| formula | space group | case | functional | remark | result |
|---|---|---|---|---|---|
| clean (001) surface of C54-TiSi₂ | - | reaction Hf(OtBu)4 → C16H35HfO4* + H* (by C-H scission; Hf(OtBu)4 = tetrakis(tert-butoxo)hafnium), 1.57 nm² cell | r2SCAN+rVV10 | not checked against measurements; the slab has a lower form | reaction energy to the adsorbed products, relative to the separated reactants -2.85 eV |
| bare Ge(100), with buckled dimers (p(2×2)) | - | methylsilane adsorbed, 1.28 nm² cell | r2SCAN+rVV10 | - | adsorption energy of the intact molecule, negative when bound -0.53 eV |
| reaction Sc(Cp)* → Sc(cyclo[CCHCHCHCH])* + H* on Al/Sc-terminated Al3Sc(111) precovered with 13.8 Al per nm² | - | 1.16 nm² cell | harmonic transition-state theory on RPBE//rev-vdW-DF2 | - | log10 k_fwd (s⁻¹) at 200 °C -6.8; log10 k_fwd (s⁻¹) at 300 °C -3.4; log10 k_fwd (s⁻¹) at 400 °C -1.1 |
| interstitial O in a stack of amorphous Al2O3 between TiN(001) electrodes | - | 2.5 Å inside the electrode from interface 1, 8.6×10¹³ per cm² | LAK | one site in one model; the defect moves or rebonds away from this site | Q_Bader(O) -1.36 e |
| amorphous InGaZnO₄ | - | Ga atom (bonded to 4 O; 3.43 Å from the defect) at an O vacancy (charge +2; the missing O was bonded to 3 In and 1 Ga; nearest metals Ga at 2.1 Å, In at 2.3 Å, In at 2.4 Å, In at 2.5 Å and Zn at 3.1 Å) | r2SCAN meta-GGA | not checked against measurements; a learned potential made the glass; includes a lasting rearrangement of the glass; without the cell's charged background, about 0.2 eV higher per unit of positive charge; with the core hole its sign may differ | initial-state Ga 1s core-level binding energy shift relative to the Ga average in the defect-free film 0.12 eV; change in the atom's initial-state Ga 1s binding energy on introducing the defect 0.33 eV |
| gas-phase ligand exchange Mo(N(CH3)2)4 + BH3 → MoH(N(CH3)2)3 + BH2N(CH3)2 | - | - | r2SCAN-D4//ωB97X-D3(BJ) | not checked against measurements | 298 K reaction enthalpy -97.6 kJ/mol |
| amorphous In-Ga-Zn oxide (In:Ga:Zn = 3:1:2) | - | In atom (bonded to 5 O; 3.09 Å from the defect) at interstitial H (charge -1; as H on metal; nearest metals In at 1.7 Å, In at 3.1 Å, In at 3.3 Å, Ga at 3.6 Å and Zn at 3.7 Å) | LAK on r2SCAN geometries | such values missed their lab check, which had only other elements; a learned potential made the glass; usually not the lowest form at this charge | ¹¹⁵In NQCC (C_Q) -224 MHz |
| hydroxylated (010) surface of β-Ga₂O₃ with OH densities of 5.8 nm⁻² (terminal) and 5.8 nm⁻² (bridging) | - | C atom (in C2H5S; bonded to 3 H and C) of the adsorbed product of the step OH* + EtSH → SEt* + H2O, coverage 0.73 per nm² | PBEsol ΔSCF on r2SCAN+rVV10 geometries | its lab check passed, but had no case like this; the product may have lower forms | C 1s XPS peak position on a binding-energy scale zeroed at the adsorbate-free surface's vacuum level and calibrated with one measured line 289.76 eV |
| gaseous XeF2⁺ | - | doublet, cation of: xenon difluoride | ωB97X-D3(BJ) | - | Xe–F interatomic distance (central atom to ligand) 1.907 Å; θ_F-Xe-F 152 ° |
| one Ga atom on free-standing graphene with a trivacancy | - | at the transition state for passing through | r2SCAN+rVV10 | the path didn't fully converge | absolute out-of-plane displacement from the sheet mid-plane 1.27 Å; q_Bader(Ga) 0.77 e; shortest Ga-C distance 2.02 Å; energy required to deform the sheet 0.67 eV |
| NiAl | Pm-3m | in compression along [100], other stresses relaxed | r2SCAN meta-GGA | - | initial modulus of elasticity 117 GPa |
| ZrO₂ (polar orthorhombic Pca2₁) doped with Zn on 3.12% of the cation sublattice and charge-balanced by vacancies on 1.56% of O sites | - | (111) film at 0% biaxial strain, one quasi-random Zr31ZnO63 cell, single domain, axis 1 the long one and 3 along the polarization as counted from fluorite | r2SCAN meta-GGA | not checked against measurements | second-order elastic constant C11 326 GPa; second-order elastic constant C22 369 GPa; second-order elastic constant C33 372 GPa; second-order elastic constant C23 123 GPa; second-order elastic constant C13 98 GPa; second-order elastic constant C12 123 GPa |
| bare wurtzite ZnO(10-10) | - | ligand transfer O* + Hhfac → O-H* + hfac*, which hands hfac to a top Zn atom (originally bonded to 3 O), 1.34 nm² cell | HSE06-D3(BJ)//r2SCAN+rVV10 | not checked against measurements | adsorption energy before reaction (negative if bound) -1.12 eV; E(product) − E(separated reactants) -2.31 eV; reaction energy (from the separated reactants to the product, in the surface's lowest form found) -2.46 eV |
| O on Te's site in free-standing monolayer 2H-WTe2 | - | - | HSE06 hybrid DFT | - | lowest-energy charge state for a mid-gap Fermi level 0.00 e; sole stable charge state 0.00 e |
| Σ3 (110) twist grain boundary in bcc W | - | - | DFT (PBEsol) | the same calculation in r2SCAN missed its lab check | GBE (grain boundary energy) 0.803 J/m2 |
| H⁺ release from aqueous [Zn(HO₂)(H₂O)₅]⁺ with elimination of H₂O to form dissolved [Zn(HO₂)(OH)(H₂O)₃] | - | ligand, in any protonation state: peroxide | ωB97M-V/SMD//B3LYP-D4 with no outer waters and a literature proton hydration energy | this method missed its lab check; the method's mean absolute error on like measurements is 4.1 log units | pKa value at 25 °C 7.3; ΔrG° at 25 °C 41.5 kJ/mol |
| the gas-phase dissociative ionization e⁻ + SiHFCl2 → SiFCl2 + H⁺ + 2 e⁻ | - | - | ωB97M-V//ωB97X-D3(BJ) | not checked against measurements | 0 K thermochemical limit for the reaction 17.49 eV |
| gas-phase dissociative ionization e⁻ + MoCl(PMe3) → Mo(PMe3) + Cl⁺ + 2 e⁻ | - | - | B2GP-PLYP-D3(BJ)//ωB97X-D3(BJ) | not checked against measurements; a ground state's spin is unsure | 0 K thermochemical limit for the reaction 17.98 eV |
| atomic O adsorbed on hydroxylated monoclinic HfO2(001), with 7.6 bridging OH per nm² | - | coverage 0.95 per nm² | r2SCAN+rVV10 | - | substrate deformation energy E_def,sub 0.81 eV; interaction energy between the deformed adsorbate and the deformed surface -3.14 eV; change in nonlocal dispersion energy on adsorption -0.11 eV; adsorption ΔZPE 0.08 eV; largest harmonic wavenumber of the adsorbed species 883 cm-1 |
| the gas-phase dissociation MoCl(OMe) → Mo(OMe) + Cl | - | - | ωB97M-V//ωB97X-D3(BJ) | not checked against measurements | BDE(0 K) 4.34 eV |
| aqueous cleavage of the Si-Si bond of SiH2(OH)-SiH2BH3⁻ (a cluster model of boron-doped silicon) by HF2⁻ | - | 3 further explicit waters, etchant at 1 mol/L, associative path | ωB97M-V/SMD//B3LYP-D4 | this method missed its lab check; continuum solvation is poor at so high a charge | electronic energy of the reactant complex relative to the isolated reactants -38.0 kJ/mol; ΔE_elec of the intermediate (adduct) vs. separated reactants -9.0 kJ/mol; electronic energy of the second transition state relative to the separated reactants (Si-Si breaks and 2 H transfers) 72.1 kJ/mol; electronic energy change from the isolated reactants to the product complex -170.2 kJ/mol |
| amorphous InGaZnO_x (In/Ga/Zn molar ratio 1/1/4) | - | Zn atom (with a share of the trapped electrons; neighbours O at 1.92 and 1.99 Å; nearest metal In at 2.63 Å; 1.77 Å from the defect) at an O vacancy holding one H (charge -1; as H on metal; the missing O was bonded to 1 In and 3 Zn; nearest metals Zn at 1.6 Å, Zn at 1.8 Å, In at 2.0 Å, Zn at 2.1 Å and Zn at 3.5 Å) | HSE06 on r2SCAN geometries | such values missed their lab check; a learned potential made the glass; it may ionize in a larger cell; metals trap two of the electrons, and in HSE06 such forms are almost never as stable as charge +1 | ⁶⁷Zn C_Q 44.8 MHz; EFG asymmetry parameter η 0.45 |
| Σ37 (750)[001] symmetric tilt grain boundary in fcc Cu | - | - | r2SCAN meta-GGA | - | radius of the largest empty sphere, measured to the nearest atom center 1.97 Å |
| gaseous Rh(CH3)Cl2 | - | - | PBE0-D3(BJ)//ωB97X-D3(BJ) | - | ES − ET 18.1 kJ/mol |